{"compound": "IrTaO4", "space_group": "P21/c", "system": "at 15 GPa", "method": "DFT (r2SCAN)", "volume [Å3/atom]": 9.8}
{"compound": "rock-salt ZrN", "space_group": "Fm-3m", "method": "DFT (PBE)", "bulk modulus K [GPa]": 251, "observed": "bulk modulus = 248 GPa"}
{"compound": "CuGdCeO4", "space_group": "Cmcm", "method": "hybrid DFT (HSE06)", "calculated energy gap [eV]": 0.00}
{"compound": "NiPd2PtSi2", "space_group": "P-4m2", "method": "DFT (PBEsol)", "calculated energy gap [eV]": 0.00}
{"compound": "Pb2NbZrO6", "space_group": "P4/mmm", "method": "SevenNet-l3i5 (machine-learned potential)", "volume [Å3/atom]": 14.5}
{"compound": "BiSbTe3", "space_group": "R3m", "system": "-4.5% uniaxial strain along [11-20]", "method": "r2SCAN+D4", "remark": "doubtful: the gap is so narrow that the bands may be crossed or inverted", "calculated energy gap [eV]": 0.02}
{"compound": "CuI", "system": "2D slab", "method": "DFT (PBE)", "lowest optical-branch frequency at the BZ center (negative for an imaginary mode) [1/cm]": 24.94}
{"compound": "WTeO6", "space_group": "P4mm", "method": "DFT (LDA)", "effective mass of electrons [m_0]": 0.30}